Computed values

## a regular Si-O bond near the interface of SiO2 on Si0.5Ge0.5(001) strained to Si, 0.8 Å into the amorphous SiO2 from interface 1, total charge 0, reaction: Si-O + H2 → Si-H + H-O
HISS results
remark: one path at one site in one model; not checked against measurements
energy of the initial state with respect to the neutral site plus free H$_{2}$: 0.01 eV
apparent activation energy relative to the separated neutral site and gas-phase H$_{2}$: 3.16 eV
E$_{FS}$ − E(site⁰) − E(H$_{2}$, gas): 2.36 eV

## Ge (Fd-3m) with Ti on 1.56% of the Ge sites (6.8×10²⁰ cm⁻³), periodic array of neutral dopants, at the undoped r2SCAN lattice, no spin-orbit coupling, conduction band edge taken at L
LAK on r2SCAN geometries results
remark: not checked against measurements
mean energy of the Ti d level in the conduction band relative to the VBM: 1.12 eV
Ti d-band minimum in the conduction band (relative to E$_{V}$): 0.77 eV
maximum energy of the Ti d band within the conduction band (VBM = 0): 2.19 eV
fractional occupation of the Ti d level in the conduction band: 0.0 %
proportion of the titanium d level in the conduction band residing on titanium: 61 %

## conversion of HF and Sn(OH)(OSnOH) to SnF(OH) and Sn(OH)$_{2}$ in an aqueous medium, undissociated molecules at 1 mol/L in pure water, no explicit solvent
ωB97M-V/SMD//B3LYP-D4 results
remark: checked against only a few measurements; the continuum hydrates HF too weakly
free energy of reaction ΔG$_{r}$ (T = 25 °C): -56.8 kJ/mol
ΔE$_{elec}$ of reaction: -45.4 kJ/mol

## S in place of C close to the boundary between the SiO$_{2}$ film and the 4H-SiC(11$\bar{2}$0) substrate, 2.2 Å into the 4H-SiC from interface 1
TASK results
remark: one site in one model; shallow levels aren't counted
favored charge state with the Fermi energy at the 4H-SiC VBM: 1 e
q at E$_{F}$ = E$_{CBM}$ (4H-SiC): 0.00 e

## F-substituted 2H-MoTe$_{2}$ (P63/mmc, 6.25% of the Te sublattice, 1.6×10²¹ dopants/cm³), bulk layered crystal, periodic array of neutral dopants, at the undoped r2SCAN+rVV10 lattice, site symmetry 3m, no spin-orbit coupling
r2SCAN on r2SCAN+rVV10 geometries results
remark: not checked against measurements; another form is close in energy, and other methods may prefer it
F contribution to the conduction band minimum: 0.3 %
minority-spin CBM minus majority-spin CBM: 0.067 eV

## otherwise H-covered diamond(111), reaction Cl* → Cl(g) (desorption of a radical) at a surface C atom, a neighbouring C bears H, 0.88 nm² cell
r2SCAN+rVV10 results
Cl–C bond length before bond breaking: 1.87 Å

## amorphous In-Ga-Zn-O (In:Ga:Zn = 2:1:1), O atom (neighbours Ga at 1.85 Å (which has 4 O), Zn at 1.91 Å (4 O), In at 2.23 Å (5 O), In at 2.24 Å (6 O); 3.13 Å from the defect) at an O vacancy (charge +2; the missing O was bonded to 1 In and 2 Ga; nearest metals Ga at 1.7 Å, Ga at 2.2 Å, In at 2.3 Å, Zn at 3.1 Å and In at 3.3 Å), 1 eV broadening, energy scale calibrated to ZnO's measured peak
LAK with a full core hole on r2SCAN geometries results
remark: not checked against measurements; a learned potential made the glass; includes a lasting rearrangement of the glass
oxygen K-edge photoabsorption cross section at peak 1 of 5: 0.82 Mb
cross section at the 2nd of 5 maxima in the O K-edge NEXAFS: 0.93 Mb
absolute height of the 3rd of 5 oxygen K-edge absorption peaks: 0.84 Mb
O K-edge NEXAFS peak height (absolute cross section, 4th of 5 peaks): 0.56 Mb
O K-edge NEXAFS peak height (absolute cross section, 5th of 5 peaks): 0.36 Mb

## monoclinic hafnium oxide, Sc substitutional on Hf neighboring a Sc substitutional on Hf, charge -1, spin 1/2, about C1 symmetry, nucleus: O with 2 Hf at 2.02 to 2.11 Å and 1 Sc at 2.06 Å, 2.77 Å from the atom with the most spin
HSE06 results
remark: this charge is never the stable one
isotropic ¹⁷O hyperfine constant A$_{iso}$: -5.64 MHz
axial component of the ¹⁷O hyperfine tensor, (A∥ − A$_{iso}$)/2: -4.96 MHz
electric quadrupole interaction constant eQV_zz/h of O-17: 0.64 MHz
η$_{EFG}$: 0.20
net unpaired spin inside the atomic Voronoi polyhedron: 0.027 electrons
s contribution to the site's PAW-sphere spin magnetisation: 0.001 electrons

## amorphous GaZnO_x (Ga/Zn = 2/1), O atom (neighbours Ga at 1.82 Å (which has 4 O), Ga at 1.85 Å (4 O), Zn at 2.07 Å (5 O); 2.41 Å from the defect) at an O vacancy with one H 2.2 Å away (charge -1; as H on metal; the missing O was bonded to 2 Ga and 1 Zn; the metals nearest to the vacant site are Ga at 1.2 Å, Zn at 1.9 Å, Ga at 2.4 Å, Ga at 2.7 Å and Zn at 3.1 Å)
r2SCAN results
remark: not checked against measurements; a learned potential made the glass; metals trap two of the electrons; without the cell's charged background, about 0.2 eV higher per unit of positive charge; with the core hole its sign may differ
initial-state O 1s core-level binding energy shift relative to the O average in the defect-free film: -0.45 eV
initial-state O 1s core-level shift (CLS) from the same atom's binding energy in the pristine structure: -1.02 eV

## bixbyite (Ia-3) Y$_{2}$O$_{3}$ with a hydroxylated (111) face carrying bridging OH at an areal density of 3.1 nm⁻², surface O atom (bonded to Y, and to Ti of the adsorbate; 0.8 Å above the adsorbate-free surface's top heavy atom) beside the adsorbed product of the step O-H* + TiCl4 → O-TiCl3* + HCl, coverage 0.52 per nm²
r2SCAN ΔSCF on r2SCAN+rVV10 geometries results
remark: its lab check passed, but had no case like this; the product may have lower forms
O 1s binding energy (referenced to the vacuum level of the adsorbate-free surface, calibrated to one measured line): 533.78 eV
binding energy offset of the oxygen 1s photoemission peak from the substrate's own peak: 0.89 eV
initial-state term of ΔE$_{B}$(O 1s) relative to the substrate line: 0.82 eV
final-state component of the O 1s CLS (referenced to the substrate line): 0.07 eV

## rhombohedral PZT 50/50 (R3m), Cr substitutional on Pb, on the 3a site with 9 O neighbours at a mean 2.77 Å
r2SCAN results
distance between Cr and its nearest neighbor O in the 0 charge state: 1.99 Å
magnitude of the Cr displacement from its lattice site for defect charge 0: 1.33 Å
distance between Cr and its nearest neighbor O in the -1 charge state: 2.00 Å
magnitude of the Cr displacement from its lattice site for defect charge -1: 1.37 Å

## bare (0001) face of beta-Si$_{3}$N$_{4}$, surface Si atom (bonded to 4 N; 0.6 Å below the adsorbate-free surface's top heavy atom) beside reacted SF6 (split into F2S (on N) and 4 × F (on Si)), coverage 0.67 per nm²
r2SCAN+rVV10 results
remark: the surface is metastable, as it has a lower form; other products may be lower
shortest Si-N bond distance: 1.70 Å
largest bond length d(Si–N): 1.90 Å

## amorphous GaZnO_x (Ga/Zn = 1/1), Ga atom (bonded to 3 O and 1 H; to 4 O without the defect; 1.80 Å from the defect) at an O vacancy holding two H (charge +2; as one H on metal and a hydroxyl; the missing O was bonded to 2 Ga and 1 Zn; nearest metals Ga at 1.9 Å, Ga at 1.9 Å, Ga at 3.5 Å, Zn at 3.8 Å and Ga at 3.8 Å)
HSE06 on r2SCAN geometries results
remark: such values missed their lab check; a learned potential made the glass; includes a lasting rearrangement of the glass
⁷¹Ga quadrupolar coupling constant C_Q: 26.1 MHz

## gas-phase protolysis NbH3Cp2 + HI → NbH3CpI + CpH
PW6B95-D3(BJ)//ωB97X-D3(BJ) results
remark: the same calculation in ωB97M-V missed its lab check on activation energies; one step's saddle wasn't found in DFT
singlet TS enthalpy at 298 K with respect to the isolated reactants (step 2 of 2): 130.2 kJ/mol

## interstitial O in amorphous Ga-Zn oxide (Ga:Zn = 5:1), at a site where it rests at charge 0 as a peroxide ion, with O bonded to Ga at 1.98 Å, Zn at 2.02 Å, and O bonded to Ga at 1.89 Å, Zn at 2.06 Å, Fermi level at the conduction band minimum, against ½O2
HISS results
remark: a learned potential made the glass; not checked against measurements, and a related check on crystals missed; one site in one model; includes a lasting rearrangement of the glass
formation energy in charge state 0: 0.67 eV

## amorphous InZnO_x (In/Zn = 1/5), Zn atom (bonded to 4 O; 2.74 Å from the defect) at interstitial H (charge +1; as a hydroxyl; nearest metals Zn at 2.2 Å, Zn at 2.4 Å, Zn at 2.4 Å, Zn at 2.7 Å and In at 2.7 Å)
r2SCAN results
remark: not checked against measurements; a learned potential made the glass; includes a lasting rearrangement of the glass; without the cell's charged background, about 0.2 eV higher per unit of positive charge; with the core hole its sign may differ
initial-state Zn 1s core-level binding energy shift relative to the Zn average in the defect-free film: 0.01 eV
initial-state Zn 1s core-level shift (CLS) from the same atom's binding energy in the pristine structure: 0.22 eV

## AlCl3 adsorbed on Al-terminated RuAl(100) precovered with 5.6 Cl per nm², in-plane cell area 1.07 nm²
optB88-vdW//rev-vdW-DF2 results
remark: the same calculation in rev-vdW-DF2 missed its lab check on clean surfaces; the search may have missed a lower arrangement of the layer
adsorption energy, with more negative values meaning stronger binding: -2.08 eV
change in adsorption energy relative to the clean surface (positive = weaker binding): 0.50 eV

## HZO (Pc), C substitutional on O neighboring an O vacancy defect, polar orthorhombic phase, Hf and Zr in alternate (001) planes, charge -1, spin 1/2, on the O site with 1 Hf and 2 Zr at a mean 2.11 Å and the O site with 2 Hf and 2 Zr at a mean 2.19 Å, about C1 symmetry, nucleus: Hf with 6 O at 2.09 to 2.29 Å and 1 C at 2.15 Å, 6.35 Å from the atom with the most spin
r2SCAN on HSE06 geometries results
remark: this charge is never the stable one
net unpaired spin inside the atomic Voronoi polyhedron: 0.020 electrons

## heavily doped CdTe (F-43m) with 3.12% substitution of Cd by Cu ([Cu] = 4.5×10²⁰ cm⁻³), periodic array of neutral dopants, at the undoped r2SCAN+rVV10 lattice, no spin-orbit coupling
LAK on r2SCAN geometries results
remark: not checked against measurements
E$_{V}$ − E$_{F}$ (undoped host with the same number of holes in jellium): 0.125 eV

## near-interface O dangling bond back-bonded to two Hf for amorphous HfO$_{2}$ on monolayer MoS$_{2}$, 1.2 Å into the amorphous HfO2 from interface 1, total charge 0, reaction: O-H + H′2 → O-H′ + HH′
r2SCAN+rVV10 results
remark: one path at one site in one model; not checked against measurements
activation energy of the forward reaction: 1.15 eV
reverse reaction barrier: 1.15 eV
reaction energy ΔE$_{r}$ (E$_{FS}$ − E$_{IS}$): 0.00 eV

## low-k organosilicate glass (SiCOH) with a 1:1 CH3:Si ratio (Si$_{22}$C$_{22}$O$_{33}$H$_{66}$ supercell), one Cl2 molecule, at one cell's lowest site, centred 2.36 Å from the nearest atom of the undisturbed glass, closest contact Cl to H 2.66 Å
PBE0-D3(BJ) on r2SCAN+rVV10 geometries results
remark: not checked against measurements; the glass is a bond-switching model; for the intact gas, which may also react with the glass
solution energy E$_{sol}$ (gas-phase reference, negative = bound): -0.41 eV

## adsorbate-free Ir(111), band of the antisymmetric C-H stretch of CH3 bonded to Ir (2 modes per cell) at the reacting site before the step Me* + H* → CH4 (earlier: CH4 dissociates at a bond to H), 1.0 nm² cell
PBEsol results
remark: such values missed their lab check in r2SCAN+rVV10
intensity-weighted harmonic frequency ΣI_iω_i/ΣI_i: 3043 cm^-1

## conversion of adsorbed HCHO to adsorbed HCO plus adsorbed hydrogen on Ru(0001) covered beforehand by 1.3 DMPD per nm², 1.59 nm² cell, dmpd: 2,4-dimethylpentadienyl
optB88-vdW//rev-vdW-DF2 results
remark: the same calculation in rev-vdW-DF2 missed its lab check on clean surfaces' barriers; an adsorbed state may be short-lived
activation energy of the reverse reaction from the separately adsorbed products: 0.69 eV

## hydroxylated α-cristobalite SiO$_{2}$(101) (single silanols, 4.9 OH/nm²), band of the torsion of OH bonded to Si (one mode per cell) at the reacting site after the step O-H* + SiMe3(OEt) → O-SiMe2(OEt)* + CH4, 1.6 nm² cell
PBEsol results
remark: such values missed their lab check in r2SCAN+rVV10; the product may have lower forms; less sure, as it couples to atoms that were held
harmonic wavenumber: 625 cm^-1